According to PBEsol, Mg4PbP2As2 (P4/mmm) (remark: doubtful) has a density of states N(E) averaged over approximately EF ± 0.4 eV of 0.475 states/eV per atom.
According to EAM (force field), a (110) slab of alpha′-CoFe (5.9 Å film) has an E_surf of 1.8 J/m^2.
At the r2SCAN level, SnMoO5 (Pmc21) (remark: doubtful) shows a hole eff. mass (directional harmonic avg.) of 4.323 m_e.
According to PBE, a (10-10) slab of hcp Al (#194) (9.8 Å film) (remark: doubtful) has a density of states N(E) averaged over approximately EF ± 0.2 eV of 0.505 states/eV per atom.
According to WC, a (10-10) slab of wurtzite BN (6.6 Å film) has an ionisation energy of 5.8 eV.
At the PBE level, a neutral tellurium vacancy defect (next to 3 Ge and 3 Sb) in a sheet of GeSb₂Te₄ (28-atom cell) (remark: doubtful) shows an ionisation energy of 5.2 eV.
According to PBE, the (110) surface of TiVC2 (P4/mmm) (8.4 Å film) (remark: doubtful: it includes the strain energy of another functional's geometry) has an E_surf of 1.3 J/m^2.
At the PBE level, a film, in (100) orientation, of Al₂O₃ (about 12 Å thick, with Sc for the outermost Al) shows an electron affinity χ of 2.2 eV.
According to SCAN, Mo2Ta2S7Se (P3m1) (remark: doubtful) has a density of states N(E) averaged over approximately EF ± 0.4 eV of 0.321 states/eV per atom.
At the PBEsol level, a (0001) slab of Ag₂Li (#164) (20.6 Å film) shows an electron work function of 4.0 eV.
At the HSE06 level, Al₃GaIn₂N₆ (#156) shows a calculated widest gap in the density of states around EF of 1.988 eV and a calculated electronic gap between occupied and empty levels of 1.988 eV.
According to SCAN, boron-site silicon (site 1 of 2) in GaB₂As₃ (#156) (1 in 8) (remark: doubtful: it includes the strain energy of another functional's geometry) has a substitution energy of 1.0 eV.